We ran rev-vdW-DF2 on orthorhombic YLuZrP<sub>3</sub> (Cmcm) (remark: doubtful: it includes the strain energy of another functional's geometry) and found that its energy of mixing from Y2ZrP3 and Lu2ZrP3 in the I4/mmm structure is 3.895 meV/atom.